Simulation summary

Compound, Case, Functional, Remark, Result
ScF3(100) slab at its fivefold-coordinated site, "ligand transfer F* + In(CH3)3 → CH3* + InF(CH3)2, which hands CH3 to a top Sc atom (originally bonded to 5 F), 1.62 nm² supercell", HSE06-D3(BJ)//r²SCAN+rVV10, not checked against measurements; the product has a lower form, "E_rxn, isolated reactants to isolated products 1.95 eV"
Ru(10-10) with a terrace Cl coverage of 6.5 nm⁻², "etch step *RuO3 + *Cl → RuO3Cl(g) (the Ru is an adatom, and takes Cl from the terrace), 0.92 nm² supercell", r²SCAN+rVV10, not checked against measurements; r2SCAN+rVV10's magnetism here may be an artefact, reaction energy excluding product desorption -0.62 eV; reaction energy to the most stable adsorbed product state found -0.89 eV